Computed values

PBEsol run on Sc2AgSi2 (P4/mbm, #127) finished: N(E) within ~0.2 eV of EF = 0.500 states/eV per atom, GH = 69.41 GPa, Hill-averaged Young's modulus = 171.8 GPa, c11 = 179.5 GPa, c12 = 66.64 GPa, c13 = 80.29 GPa
HSE06 run on CuNiP (P4/nmm) finished: N(E) within ~0.2 eV of EF = 0.443 states/eV per atom